Q: What does HSE06 give for orthorhombic gallium ferrite?
A: The E_form is -1.85 eV atom⁻¹.

Q: What does r2SCAN give for Mn2AlO5(OH) (Pmn21)?
A: The bulk elastic modulus is 213 GPa.

Q: What does PBEsol give for Mg2Ta8V3Be36C30 (P4/mmm)?
A: The bulk elastic modulus is 227 GPa.

Task: estimate the r2SCAN result for BaYGe2 (P21/m) (remark: the magnetic order is undecided).
Answer: net magnetization 0.07 Bohr magnetons per atom

Q: What does r2SCAN give for ZnFe2S4 (I-4)?
A: The net magnetization is 0.00 Bohr magnetons per atom.

Q: What does r2SCAN+rVV10 give for AlSnAsO4 (R3m)?
A: The net magnetization is 0.00 Bohr magnetons per atom.

Task: estimate the r2SCAN result for In4W2CON6 (P31).
Answer: net magnetization 0.00 Bohr magnetons per atom

Task: estimate the r2SCAN result for Sr2Zn2TiN4 (Ccce).
Answer: net magnetization 0.00 Bohr magnetons per atom

Q: What does r2SCAN give for Co3Pt2O7 (P3)?
A: The volume is 9.8 Å^3/atom.

Q: What does the learned potential PET-OMATPES, at its own relaxed structure and not DFT's give for Sr2Co2N3 (Cmm2)?
A: The equilibrium volume predicted by a machine-learned interatomic potential is 15.80 Å^3/atom, the E_f (MLIP energies, MLIP-relaxed geometries) is -0.397 eV atom⁻¹ and the ΔE_MLIP vs. competing phases (all phases MLIP-relaxed) is 93 meV per atom.

Task: estimate the HSE06, with r2SCAN's spin-orbit correction result for CuZnGaSe2S (C222) (light: 638, lifetime: 1, gap: HSE06, bands: semilocal).
Answer: calculated band gap E_g in the photovoltaic cell 1.64 eV

Q: What does r2SCAN+rVV10 give for thallium gallium diselenide (I4/mcm)?
A: The E_form is -0.67 eV atom⁻¹.